Simulation summary

LuScMn3FeC4 (C2); DFT (r2SCAN); mean interatomic distance between manganese and its 4 nearest neighbouring atoms 1.923 angstrom; mean interatomic distance between iron and its 4 nearest neighbouring atoms 1.932 angstrom